Calculations on ErCoZn [Imma] with GGA-PBEsol yield an average volume per atom of 15.7 Å^3/atom.
Calculations on MnSnBa₂O₆ [Fm3̄m] with r²SCAN (remark: not the ground state) yield an average volume per atom of 12.9 Å^3/atom.